monoclinic GaAlSe₃ (Cc) by r²SCAN+rVV10 -> mass density 4.47 g/cc, formation energy ΔEcp relative to the most competing phases 7 meV/atom, cohesive energy 3.81 eV atom⁻¹
triclinic Se₁₆O₃₁ (P1) by r²SCAN+rVV10 -> G 15 GPa, Young's modulus E 38 GPa
Cs2AsSe2 (C2/m) by HSE06+D3 -> enthalpy of formation -0.97 eV atom⁻¹
trigonal Mg₂Ti₂GaB₅ (P-3m1) by DFT (r2SCAN) -> mass density 3.95 g/cc, formation energy ΔEcp relative to the most competing phases 42 meV/atom, cohesive energy 5.35 eV atom⁻¹, electronic DOS g(EF) 0.17 per eV per atom
monoclinic Na₂Li₂Sr₂CaSi₂N₆ (Cm), (1 1 -1)-oriented surface by DFT (r2SCAN) (remark: may be polar) -> surface energy γ 0.82 J/m2
Rb2ZnSe2 (Ibam) by r²SCAN+rVV10 -> computed electronic band gap 2.66 eV
tetragonal LaScGe (I4/mmm) by DFT (r2SCAN) -> weighted surface energy of the Wulff shape 0.91 J/m2, area fraction of the dominant facet family in the Wulff shape 44 %, Wulff shape flatness 1.61, elongation of the Wulff shape 1, ECS sphericity 0.88, E_f of a 5 nm nanoparticle -0.630 eV atom⁻¹
Ni3Ga (Pm-3m), (111) surface, slab: large by RPBE -> hydrogen adsorption energy calculated with the RPBE functional -0.65 eV, chlorine adsorption energy calculated with the RPBE functional -1.12 eV, RPBE adsorption energy difference E_ads(H) − E_ads(Cl) 0.47 eV